Calculated properties

When the iridium(111)/disilicon dinitride oxide (110) interface is calculated with r²SCAN+rVV10 with HSE06 band edges, the barrier height ΦBn is 4.49 eV.
When V₃Ir/beryllium telluride (001) is calculated with r²SCAN with HSE06 band edges (remark: this method failed its lab check), the barrier height ΦBn is 2.27 eV and the barrier height ΦBp is 0.14 eV.